Computed values

Task: estimate the rev-vdW-DF2 result for Ru(cyclo[CH2CHCHCHCHCH])(C6H6) adsorbed on Ru(10-11).
Answer: shortest bond from adsorbate Ru to surface Ru 2.32 Å, shortest bond from adsorbate C to surface Ru 2.13 Å, longest C-C bond length within the adsorbate 1.53 Å and longest Ru-C bond length within the adsorbate 2.18 Å